diamond cubic elemental silicon [Fd-3m, no. 227], complex of substitutional Sb and substitutional Au (SbSi–AuSi), charge 0, spin 1, about C3v symmetry, nucleus: Au with 3 Si at 2.39 to 2.40 Å and 1 Sb at 2.62 Å, part of the defect and with the most spin
functional: HSE06
remark: transition-metal guests' couplings missed their lab check; the ground state is unsure; the orbital term is left out, and may be large
isotropic part of the ¹⁹⁷Au hyperfine tensor: -47.2 MHz
¹⁹⁷Au hyperfine anisotropy parameter (A∥ − a_iso)/2: -11.0 MHz